We ran MS2 on W2CdMgO8 (P2) (uniaxial ε_[001] = +3.6%, ε⊥ = 0) (remark: doubtful) and found that its directional harmonic mean hole mass ⟨1/mh*⟩⁻¹ is 1.893 m_e.
When NbAlSr2O6 (P4/mmm) ((100) in-plane biaxial strain of -1%) is calculated with DFT (PBEsol), the mean atomic volume is 11.8 Å3/atom.